Computed values

an O vacancy near the interface of orthorhombic Hf0.5Zr0.5O2(100) on amorphous SiO2, 2.1 Å into the amorphous SiO2 from interface 2, at a site bonded to 2 Si | HSE06 (remark: one site in one model; a metastable level; this method missed its lab check) | trap energy above the o-Hf<sub>0.5</sub>Zr<sub>0.5</sub>O<sub>2</sub> valence band maximum, +1/0 transition: 0.57 eV | transition level below conduction band of orthorhombic Hf0.5Zr0.5O2 (+1/0): 5.00 eV | Fermi level above the amorphous SiO<sub>2</sub> VBM at which charge states +1 and 0 have equal formation energy: 1.07 eV | trap level (+1/0) below E<sub>C</sub> of a-SiO<sub>2</sub>: 6.40 eV